{"formula": "trigonal EuMg2Bi2", "sg": "No. 164", "xc": "r2SCAN+rVV10", "∂Eg/∂p [meV/GPa]": -50.6, "calculated bandgap volume deformation potential αV [eV]": 1.99, "calculated direct band gap deformation potential ∂Eg,dir/∂ln V [eV]": 1.63, "d ln μ/d ln V of the magnetic moment μ": 0.02, "bulk modulus −V(∂P/∂V) [GPa]": 39.4}
{"formula": "triclinic Ni3(SeO3)3·H2O", "sg": "No. 2", "xc": "r2SCAN+U", "∂Eg/∂p [meV/GPa]": -19.0, "calculated bandgap volume deformation potential αV [eV]": 0.86, "calculated direct band gap deformation potential ∂Eg,dir/∂ln V [eV]": 0.65, "d ln μ/d ln V of the magnetic moment μ": 0.01, "bulk modulus −V(∂P/∂V) [GPa]": 45.1}
{"formula": "triclinic CuC10N2H6I4Cl2", "sg": "No. 2", "xc": "r2SCAN+rVV10", "∂Eg/∂p [meV/GPa]": 2.8, "calculated bandgap volume deformation potential αV [eV]": -0.03, "calculated direct band gap deformation potential ∂Eg,dir/∂ln V [eV]": 1.78, "bulk modulus −V(∂P/∂V) [GPa]": 9.9}
{"formula": "monoclinic CaLaAl3O7", "sg": "No. 4", "xc": "DFT-r2SCAN", "∂Eg/∂p [meV/GPa]": 21.4, "calculated bandgap volume deformation potential αV [eV]": -2.54, "calculated direct band gap deformation potential ∂Eg,dir/∂ln V [eV]": -2.43, "bulk modulus −V(∂P/∂V) [GPa]": 119}
{"formula": "orthorhombic C18H10FeN6Pd", "sg": "No. 58", "xc": "r2SCAN+rVV10", "∂Eg/∂p [meV/GPa]": 38.4, "calculated bandgap volume deformation potential αV [eV]": -0.96, "calculated direct band gap deformation potential ∂Eg,dir/∂ln V [eV]": -0.95, "bulk modulus −V(∂P/∂V) [GPa]": 24.9}
{"formula": "trigonal LaTiVO6", "sg": "No. 143", "xc": "DFT-r2SCAN", "∂Eg/∂p [meV/GPa]": -10.5, "calculated bandgap volume deformation potential αV [eV]": 1.35, "calculated direct band gap deformation potential ∂Eg,dir/∂ln V [eV]": 1.46, "bulk modulus −V(∂P/∂V) [GPa]": 129}
{"formula": "trigonal InRhTeO6", "sg": "No. 163", "xc": "DFT-r2SCAN", "∂Eg/∂p [meV/GPa]": 41.7, "calculated bandgap volume deformation potential αV [eV]": -7.02, "calculated direct band gap deformation potential ∂Eg,dir/∂ln V [eV]": -7.28, "bulk modulus −V(∂P/∂V) [GPa]": 169}
{"formula": "Li5VO(PO4)2", "sg": "Ibam", "xc": "r2SCAN+U", "∂Eg/∂p [meV/GPa]": -12.9, "calculated bandgap volume deformation potential αV [eV]": 1.15, "calculated direct band gap deformation potential ∂Eg,dir/∂ln V [eV]": 1.17, "d ln μ/d ln V of the magnetic moment μ": 0.06, "bulk modulus −V(∂P/∂V) [GPa]": 88.9}